First-principles data

At the r²SCAN+rVV10 level, an isolated ZrO<sub>2</sub>(111) slab of 5 cation planes built from the cubic P-43m phase (no adsorbates, symmetry imposed) (remark: not checked against measurements) shows an energy of the uncleaved crystal above the bulk monoclinic phase (space group P21/c) of 88.4 meV per cation. At the one-shot HSE06 on r²SCAN+rVV10 orbitals and geometries level, a free-standing (011) film of 8 cation layers cut from polar orthorhombic (Pca21) HfO2 (polar axis c, with 1 × (O²⁻ added on the positive face and O²⁻ taken off on the negative face) per 37 Å² cell) (remark: not checked against measurements) shows an energy of the uncleaved crystal above the bulk monoclinic phase (space group P21/c) of 71.9 meV per cation. According to r²SCAN+rVV10, a free-standing (111) slab of polar orthorhombic (Pca21) Hf<sub>0.5</sub>Zr<sub>0.5</sub>O<sub>2</sub> with 6 cation layers (P ∥ c, alternating Hf/Zr planes, unpassivated) (remark: not checked against measurements) has an energy of the uncleaved crystal above the bulk monoclinic phase (space group P21/c) of 38.7 meV per cation and a difference in vacuum energy level, positively poled face minus negatively poled face of -2.31 eV.